DFT results

formula  space group  case  functional  remark  result
gaseous c-C5F10  -  name: decafluorocyclopentane  PBE0-D3(BJ)//ωB97X-D3(BJ)  -  first vertical ionization energy 12.35 eV; IP_ad 11.51 eV
amorphous 1:3:6 indium-gallium-zinc oxide  -  O atom (neighbours Zn at 1.82 Å (which has 4 O), Zn at 1.89 Å (4 O), Zn at 1.91 Å (4 O); 2.63 Å from the defect) at an O vacancy (charge +2; the missing O was bonded to 1 Ga and 2 Zn; nearest metals Zn at 1.9 Å, Ga at 2.4 Å, Zn at 2.5 Å, Ga at 2.8 Å and Zn at 3.6 Å)  r2SCAN ΔSCF  not checked against measurements; a learned potential made the glass; without the cell's charged background, about 0.2 eV higher per unit of positive charge  O 1s core-level binding energy shift relative to the O average in the defect-free film -0.86 eV
amorphous 4:2:3 indium-gallium-zinc oxide  -  In atom (bonded to 6 O at 2.08 to 2.46 Å), defect-free, quenched sample 2  r²SCAN  such values missed their lab check, which had only other elements; a learned potential made the glass  ¹¹⁵In nuclear quadrupole coupling constant (C_Q) -193 MHz; electric field gradient asymmetry parameter 0.86
disordered RuO2 layer on Ru(0001), with 3.8 OH per nm² (a model of ruthenium's native oxide)  -  reaction MoOCl4 → MoOCl3* + Cl*, 1.57 nm² cell  r2SCAN+rVV10  a structure isn't fully relaxed; one patch of a glass that a learned potential made  q_Bader of the reacting Ru atom at the transition state 1.28 e; q_Bader of the reacting O atom at the transition state -1.17 e; q_Bader of the reacting Mo atom at the transition state 2.30 e; q_Bader of the reacting Cl atom at the transition state -0.52 e
pristine Al–O bond near the a-Al2O3/bixbyite In2O3(001) interface  -  2.8 Å into the amorphous Al2O3 from interface 1, total charge 0, reaction: Al-O + H2 → Al-H + H-O  r2SCAN + transition-state theory with a kT/h prefactor  one path at one site in one model; the bonds that change differ from those named; not checked against measurements  decadic logarithm of the forward rate constant in 1/s, corrected for zero-point energy, at 125 °C 3.3; decadic logarithm of the forward rate constant in 1/s, corrected for zero-point energy, at 400 °C 7.4; log10 of the reverse-reaction rate per second with zero-point vibrational energy correction, 125 °C 7.0; log10 of the reverse-reaction rate per second with zero-point vibrational energy correction, 400 °C 9.6
non-crystalline InGaZnO4  -  O atom (bonded to 4 Zn; 2.56 Å from the defect) at an O vacancy (charge +2; the missing O was bonded to 1 In, 1 Ga and 2 Zn; nearest metals Zn at 1.9 Å, Ga at 2.1 Å, Zn at 2.5 Å, In at 3.0 Å and Ga at 3.1 Å)  r²SCAN  not checked against measurements; a learned potential made the glass; without the cell's charged background, about 0.2 eV higher per unit of positive charge; with the core hole its sign may differ  initial-state O 1s core-level binding energy shift relative to the O average in the defect-free film 0.62 eV; initial-state O 1s core-level binding energy shift relative to the same atom in the defect-free structure 0.52 eV
aqueous cleavage of the Si-O bond of Si(CH3)3-OSi(OH)3 (a cluster model of a silylated oxide or low-k film) by HF with acetic acid  -  3 further explicit waters, etchant at 1 mol/L, its parts already together, associative path  LC-ωPBE-D3(BJ)/SMD//B3LYP-D4  this method missed its lab check; the change with temperature is unreliable  log10 k (Eyring, per bond, k in s⁻¹, 80 °C, 1 M preassociated etchant) -2.9
gas-phase reaction SbH2(OEt) → SbH3 + MeCHO  -  -  PBE0-D3(BJ)  not checked against measurements  single-step barrier height in enthalpy at 298 K 212.8 kJ/mol; entropy of activation at 298 K and 1 bar (one step) -1 J/(mol K)
bare W(110)  -  reaction MoOCl4 → MoOCl3* + Cl*, 1.13 nm² cell  r2SCAN+rVV10  not checked against measurements  energy change from isolated reactants to adsorbed products, surface annealed -7.30 eV
Mo(N(CH3)2)4 adsorbed on Mo/N-terminated β-Mo2N(001)  -  -  detailed balance with unit sticking on rev-vdW-DF2  this method missed its lab check on binding energies  log₁₀ of the desorption rate coefficient in s⁻¹ at 200 °C -19.6; log₁₀ of the desorption rate coefficient in s⁻¹ at 300 °C -12.2; log₁₀ of the desorption rate coefficient in s⁻¹ at 400 °C -7.1
bare TiN(100)  -  reaction OctSH → C8H17S* + H* (by S-H scission, on the surface's metal atoms; OctSH = 1-octanethiol), 1.78 nm² cell  rev-vdW-DF2//r2SCAN+rVV10  not checked against measurements  energy change from isolated reactants to adsorbed products, surface annealed -1.50 eV
SiH2I adsorbed on (112)-oriented, Si-terminated tetragonal MoSi2 after prior adsorption of 12.1 O atoms/nm²  -  1.24 nm² cell  optB88-vdW//rev-vdW-DF2  the same calculation in rev-vdW-DF2 missed its lab check on clean surfaces; the surface itself rearranges; the layer has a lower arrangement that the search missed; may include a further rebuilding of the surface  energy of formation from SiH4(g), HI(g) and H2(g) -1.34 eV; coverage-induced change in adsorption energy from the clean surface (positive if weaker) 0.44 eV
O vacancy with added N near the amorphous SiO2/amorphous InGaZnO4 interface  -  1.2 Å into the amorphous InGaZnO4 from interface 2  HSE  one site in one model; includes a wider rearrangement of the stack; a lower structure may be missing; not checked against measurements  energy required to remove the N atom to a free neutral atom at fixed defect charge +2 1.97 eV; Eb(N) at EF = EV of a-InGaZnO4 (vs. free N atom, Eb > 0 means bound) 1.97 eV; nitrogen binding energy (positive when bound, relative to the free atom) for a midgap Fermi level in amorphous InGaZnO4 2.03 eV
removal of NCO from gaseous BH2(NCO) to leave BH2  -  -  B2GP-PLYP-D3(BJ)//ωB97X-D3(BJ)  not checked against measurements  bond strength (BDE, 0 K) 5.95 eV
gaseous 1-C6H12⁺  -  doublet, cation of: 1-hexene  ωB97X-D3(BJ)  -  lowest net charge of one CH2 group from Hirshfeld population analysis 0.06 e; max. signed Hirshfeld charge on one CH2 group 0.36 e; Hirshfeld fragment charge q(CH) 0.25 e; Hirshfeld fragment charge q(CH3) 0.08 e; min. Hirshfeld spin on one CH2 group 0.03; max. Hirshfeld spin population per CH2 group 0.54
polar orthorhombic (Pca2_1) Hf0.5Zr0.5O2, Ge on 3.12% of cation sites, uncompensated O vacancies on 3.12% of O sites  -  stress-free, one quasi-random Zr16Hf15GeO62 cell, uniform polarization reversal with the polar and spacer layers swapping roles  GGA-PBEsol  not checked against measurements; another path to the same state is lower  polarisation switching barrier 104.3 meV per formula unit
gallium mononitride  -  rhenium-for-gallium substitution (Re_Ga), net spin 1 μB at charge +1 and 0 μB at charge 0  r²SCAN  one charge would lose its carrier to a band; such values missed their lab check  relaxation energy in charge state +1, from the equilibrium geometry of charge state 0 0.46 eV; SHR in charge state +1, from the geometry of charge state 0 11; effective phonon energy ħΩ in charge state +1, along the +1/0 configuration coordinate 32 meV; relaxation energy in charge state 0, from the equilibrium geometry of charge state +1 0.44 eV; SHR in charge state 0, from the geometry of charge state +1 11; effective phonon energy ħΩ in charge state 0, along the +1/0 configuration coordinate 31 meV
borophosphosilicate glass with a 3:2:14 molar ratio of boron to phosphorus to silicon (model composition Si28B6P4O75)  -  reaction P=O + NH3 → P(NH2)-OH of one molecule with one P=O bond, at one 1.45 Å bond picked as typical, with the attacked P bonded to O at 1.45, O at 1.56, O at 1.56 and O at 1.58 Å, and the double bond's O to 1 P  r2SCAN+rVV10  this method missed its lab check on reaction energies; the glass is a bond-switching model  ΔE_rxn (vs. free molecule + empty glass, negative = favourable) 0.66 eV
initially bare Pt(111), after adsorbing 1.2 Br per nm²  -  reaction 1/2 Br2(g) → Br(surface), 0.80 nm² cell  rev-vdW-DF2//r2SCAN+rVV10  r2SCAN+rVV10 missed its lab check; r2SCAN+rVV10's magnetism here may be an artefact  mean ΔE_rxn from zero up to this coverage -1.54 eV
gaseous Si(nBu)Cl3  -  name: butyltrichlorosilane  ωB97M-V without VV10//ωB97X-D3(BJ)  -  dipole moment 2.25 D
NaSi6  Cmcm  r2SCAN structure, axes a < b < c  LAK + Boltzmann transport with a constant relaxation time  the same calculation in r2SCAN missed its lab check on Hall coefficients for a constant mean free path; so anisotropic that a polycrystal's value can lie far from the mean  low-field ordinary Hall constant at 295 K for a field applied along the a direction (positive if hole-like) -14.6 ×10⁻¹⁰ m³/C; low-field ordinary Hall constant at 295 K for a field applied along the b direction (positive if hole-like) -3.02 ×10⁻¹⁰ m³/C; 295 K low-field ordinary Hall coefficient (B along c, electrons negative, holes positive) -0.916 ×10⁻¹⁰ m³/C; direction-averaged ordinary low-field Hall coefficient RH at 295 K (negative for electrons) -6.17 ×10⁻¹⁰ m³/C
Y3AlC3  Pmma  r2SCAN structure, axes b < a < c  r2SCAN + Boltzmann transport with a constant relaxation time  this method missed its lab check on Hall coefficients for a constant mean free path; without dispersion, so weakly bound layers or chains may lie too far apart; the mean Hall coefficient's sign depends on the scattering that is assumed; so anisotropic that a polycrystal's value can lie far from the mean  low-field ordinary Hall constant at 295 K for a field applied along the a direction (positive if hole-like) 0.504 ×10⁻¹⁰ m³/C; low-field ordinary Hall constant at 295 K for a field applied along the b direction (positive if hole-like) -4.93 ×10⁻¹⁰ m³/C; 295 K low-field ordinary Hall coefficient (B along c, electrons negative, holes positive) -0.070 ×10⁻¹⁰ m³/C; direction-averaged ordinary low-field Hall coefficient RH at 295 K (negative for electrons) -1.50 ×10⁻¹⁰ m³/C
amorphous Al2O3 with 7.2×10¹⁴ OH/cm²  -  reaction [C6H6N]* + GaMe3 → Me* + [C6H6N]GaMe2 (GaMe3 = trimethylgallium) at a full inhibitor layer of aniline (bound by aniline + OH* → C6H6N* + H2O; 4.5 per nm²), 1.11 nm² cell  optB88-vdW//r2SCAN+rVV10  not checked against measurements; one patch of a glass that a learned potential made; the slab has a lower form  net reaction energy with reactants and products at infinite separation 2.27 eV
the reaction NH3* + Br* → NH2* + HBr* on N-terminated ε-TaN(10-11)  -  -  RPBE//rev-vdW-DF2  probably too high; only an estimate, as no saddle converged  activation energy relative to the separately adsorbed reactants 2.00 eV